Computed values

When Zr2Ga3 (#43) is calculated with r2SCAN meta-GGA, the T_c using a Morel–Anderson pseudopotential μ* of 0.10 is 0.40 K and the T_c using a Morel–Anderson pseudopotential μ* of 0.16 is 0.00 K. We ran r2SCAN meta-GGA on V6RhGa (#200) and found that its T_c using a Morel–Anderson pseudopotential μ* of 0.10 is 10 K and its T_c using a Morel–Anderson pseudopotential μ* of 0.16 is 5.3 K. We ran r2SCAN meta-GGA on Ir2ZnB2 (#139) and found that its T_c using a Morel–Anderson pseudopotential μ* of 0.10 is 0.00 K and its T_c using a Morel–Anderson pseudopotential μ* of 0.16 is 0.00 K. When C36 NbZn2 (P63/mmc) is calculated with r2SCAN meta-GGA, the T_c using a Morel–Anderson pseudopotential μ* of 0.10 is 0.00 K and the T_c using a Morel–Anderson pseudopotential μ* of 0.16 is 0.00 K.